Simulation summary

With r2SCAN-D4/SMD//B3LYP-D4, we obtain for the GeH2(OH)-SnH3 + H2O2 reaction in water (Ge–Sn bond oxidation, cluster model of GeSn) (3 further explicit waters, etchant at 1 mol/L, one-step oxidation) (remark: this method missed its lab check; B3LYP-D4 and ωB97M-V disagree, so the saddle may be misplaced) a Gibbs free energy barrier at 25 °C (largest rise from the reactants or any preceding minimum) of 81.5 kJ mol⁻¹ and a log10 of the per-bond transition state theory rate in s⁻¹ at 25 °C in 1 M etchant of -1.5.